DFT results

trigonal ordered MgS₀.₂₅Te₀.₇₅ (P3m1), neutral magnesium vacancy (V_Mg) (site 2 of 4), 32-atom supercell; GGA-PBE; largest shift of a host atom 0.150 Å
W3Se5S, sheet; GGA-PBEsol (remark: doubtful); ionization potential 5.12 eV
Ga2AlBP4 (Cm); vdW-DF-cx (remark: doubtful: it includes the strain energy of another functional's geometry); energy of formation -0.32 eV per atom
tetragonal MoNi (P4/mmm); GGA-PBEsol; bulk modulus 261 GPa